With transition-state theory on rev-vdW-DF2//r2SCAN+rVV10, we obtain for the reaction O-H* + MoO2Cl2 → O-MoO2Cl* + HCl at a full inhibitor layer of ethanethiol (bound by EtSH + OH* → C2H5S* + H2O; 4.5 per nm²), less one molecule per cell, on amorphous Al<sub>2</sub>O<sub>3</sub> with 7.2 OH/nm² (1.11 nm² cell, gas at 10 Pa) (remark: not checked against measurements; one patch of a glass that a learned potential made; the slab has a lower form; with estimated vibrations) a log₁₀ of the net reaction rate per surface site (s⁻¹) at 250 °C, side reactions ignored of 3.2, a log₁₀ of the net reaction rate per surface site (s⁻¹) at 400 °C, side reactions ignored of 2.2 and a log₁₀ of the net reaction rate per surface site (s⁻¹) at 550 °C, side reactions ignored of 1.7.
Calculations on the reaction O-[C6H11]* + Hf(NMe2)4 → O-Hf(NMe2)3* + [C6H11]NMe2 (Hf(NMe2)4 = tetrakis(dimethylamido)hafnium) at a full inhibitor layer of 3-hexyne (bound by hexyne + H* → C6H11*; 2.5 per nm²) on amorphous HfO<sub>2</sub> with 6.7 OH/nm² (1.19 nm² cell, gas at 10 Pa) with transition-state theory on optB88-vdW//r2SCAN+rVV10 (remark: not checked against measurements; an unconfirmed saddle; one patch of a glass that a learned potential made; the separated products may be too high; with estimated vibrations) yield a log₁₀ of the net reaction rate per surface site (s⁻¹) at 150 °C, side reactions ignored of -12.5, a log₁₀ of the net reaction rate per surface site (s⁻¹) at 250 °C, side reactions ignored of -11.3 and a log₁₀ of the net reaction rate per surface site (s⁻¹) at 350 °C, side reactions ignored of -10.5.
With transition-state theory on rev-vdW-DF2//r2SCAN+rVV10, we obtain for the reaction Mo(PhEt)2 → C16H19Mo* + H* (by C-H scission, on the surface's metal atoms; Mo(PhEt)2 = bis(ethylbenzene)molybdenum) at a full inhibitor layer of acetylacetone (enol) (bound by Hacac → C5H7O2* + ½ H2; 3.4 per nm²), less one molecule per cell, on TiN (100), bare (1.78 nm² cell, gas at 10 Pa) (remark: not checked against measurements; a product has no bond to the surface, and might desorb; assumes that the H is carried off; its electronic state is in doubt; with estimated vibrations) a log₁₀ of the net reaction rate per surface site (s⁻¹) at 150 °C, side reactions ignored of -19.7, a log₁₀ of the net reaction rate per surface site (s⁻¹) at 250 °C, side reactions ignored of -16.3 and a log₁₀ of the net reaction rate per surface site (s⁻¹) at 350 °C, side reactions ignored of -14.0.
Calculations on the reaction C-H* + RuO4 → C-(RuO4·H)* at a full inhibitor layer of butyl(dimethylamino)dimethylsilane (bound by SiMe2(nBu)(NMe2) + H* → SiC6H15* + C2H7N; 0.7 per nm²) on methylated amorphous SiO2 (a model of SiOCH), with 2.8 Si-CH3 and 1.4 OH per nm² (1.45 nm² cell, gas at 10 Pa) with transition-state theory on rev-vdW-DF2//r2SCAN+rVV10 (remark: not checked against measurements; one patch of a glass that a learned potential made; the product can fall back, so it assumes a further step that takes 1 s; the slab may have a lower form; with estimated vibrations) yield a log₁₀ of the net reaction rate per surface site (s⁻¹) at 150 °C, side reactions ignored of -10.0, a log₁₀ of the net reaction rate per surface site (s⁻¹) at 250 °C, side reactions ignored of -9.1 and a log₁₀ of the net reaction rate per surface site (s⁻¹) at 350 °C, side reactions ignored of -9.6.
With transition-state theory on rev-vdW-DF2//r2SCAN+rVV10, we obtain for the reaction [C5H7O2]* + RuCp2 → C5H5* + [C5H7O2]Ru(C5H5) (RuCp2 = bis(cyclopentadienyl)ruthenium) at a full inhibitor layer of acetylacetone (enol) (bound by Hacac + NH2* → C5H7O2* + NH3; 3.4 per nm²), less one molecule per cell, on NH<sub>2</sub>/NH-terminated amorphous Si<sub>3</sub>N<sub>4</sub> (4.3 NH<sub>2</sub>/nm², 4.3 NH/nm²) (1.16 nm² cell, gas at 10 Pa) (remark: not checked against measurements; from a constrained structure, not a true saddle; its edge-sharing tetrahedra may be unusually reactive; one patch of a glass that a learned potential made; the final products' energy is unknown; the slab has a lower form; with estimated vibrations) a log₁₀ of the net reaction rate per surface site (s⁻¹) at 150 °C, side reactions ignored of -59.8, a log₁₀ of the net reaction rate per surface site (s⁻¹) at 250 °C, side reactions ignored of -48.5 and a log₁₀ of the net reaction rate per surface site (s⁻¹) at 350 °C, side reactions ignored of -40.8.
With transition-state theory on r2SCAN+rVV10, we obtain for the reaction Ru(dmbd)(CO)3 → Ru(dmbd)(CO)2* + CO* (Ru(dmbd)(CO)3 = tricarbonyl(2,3-dimethylbutadiene)ruthenium) at a full inhibitor layer of ethanol (bound by EtOH → C2H5O* + ½ H2; 4.7 per nm²), less one molecule per cell, on bare Cu(111) (1.48 nm² cell, gas at 10 Pa) (remark: not checked against measurements; an unconfirmed saddle; the inhibitors move aside, over an unknown barrier; the product can fall back, so it assumes a further step that takes 1 s; the top may be a constrained point on the way into the layer; with estimated vibrations) a log₁₀ of the net reaction rate per surface site (s⁻¹) at 150 °C, side reactions ignored of -13.8, a log₁₀ of the net reaction rate per surface site (s⁻¹) at 250 °C, side reactions ignored of -14.3 and a log₁₀ of the net reaction rate per surface site (s⁻¹) at 350 °C, side reactions ignored of -14.7.
Calculations on the reaction Hf(NMe2)4 → C8H23HfN4* + H* (by C-H scission; Hf(NMe2)4 = tetrakis(dimethylamido)hafnium) at a full inhibitor layer of methanethiol (bound by MeSH → CH3S* + ½ H2; 8.1 per nm²) on clean tungsten (110) surface (1.48 nm² cell, gas at 10 Pa) with transition-state theory on optB88-vdW//r2SCAN+rVV10 (remark: not checked against measurements; a product has no bond to the surface, and might desorb; with estimated vibrations) yield a log₁₀ of the net reaction rate per surface site (s⁻¹) at 150 °C, side reactions ignored of -39.2, a log₁₀ of the net reaction rate per surface site (s⁻¹) at 250 °C, side reactions ignored of -33.1 and a log₁₀ of the net reaction rate per surface site (s⁻¹) at 350 °C, side reactions ignored of -28.8.
With transition-state theory on optB88-vdW//r2SCAN+rVV10, we obtain for the reaction [C2H4O]H* + MoCl5 → [C2H4O]MoCl4* + HCl at a full inhibitor layer of ethanol (bound by EtOH → C2H5O* + ½ H2; 4.2 per nm²) on bare Pt(111) (1.67 nm² cell, gas at 10 Pa) (remark: not checked against measurements; the reference layer relaxed to a lower form; with estimated vibrations) a log₁₀ of the net reaction rate per surface site (s⁻¹) at 250 °C, side reactions ignored of -2.0, a log₁₀ of the net reaction rate per surface site (s⁻¹) at 400 °C, side reactions ignored of -1.9 and a log₁₀ of the net reaction rate per surface site (s⁻¹) at 550 °C, side reactions ignored of -1.7.
Calculations on the reaction Mo(NtBu)2(NMe2)2 → Mo(NtBu)(NMe2)2* + NtBu* (Mo(NtBu)2(NMe2)2 = bis(tert-butylimido)bis(dimethylamido)molybdenum) on clean ruthenium (0001) surface (1.57 nm² cell, gas at 10 Pa) with transition-state theory on r2SCAN+rVV10 (remark: this method missed its lab check on sticking probabilities; other bonds change too; with estimated vibrations) yield a log₁₀ of the net reaction rate per surface site (s⁻¹) at 150 °C, side reactions ignored of 4.2, a log₁₀ of the net reaction rate per surface site (s⁻¹) at 250 °C, side reactions ignored of 4.1, a log₁₀ of the net reaction rate per surface site (s⁻¹) at 350 °C, side reactions ignored of 4.1 and a log₁₀ of the net reaction rate per surface site (s⁻¹) at 450 °C, side reactions ignored of 4.0.
With transition-state theory on r2SCAN+rVV10, we obtain for the reaction Ru(tmm)(CO)3 → C7H5O3Ru* + H* (by C-H scission; Ru(tmm)(CO)3 = tricarbonyl(trimethylenemethane)ruthenium) at a full inhibitor layer of butylphosphonic acid (bound by BuPO3H2 → PC4H10O3* + ½ H2; 5.9 per nm²), less one molecule per cell, on clean molybdenum (110) surface (1.54 nm² cell, gas at 10 Pa) (remark: not checked against measurements; from a constrained structure, not a true saddle; the final products' energy is unknown; the inhibitors move aside, over an unknown barrier; the reference layer relaxed to a lower form; with estimated vibrations) a log₁₀ of the net reaction rate per surface site (s⁻¹) at 150 °C, side reactions ignored of -62.8, a log₁₀ of the net reaction rate per surface site (s⁻¹) at 250 °C, side reactions ignored of -51.4 and a log₁₀ of the net reaction rate per surface site (s⁻¹) at 350 °C, side reactions ignored of -43.6.